* rhombohedral K₂Pt₃SnS₆ (R3̄m, rhombohedral): Meep, on r²SCAN with the gap of HSE06 wire-grid extinction ratio at 193 nm 29.4 dB, wire-grid transmittance at 193 nm 27 %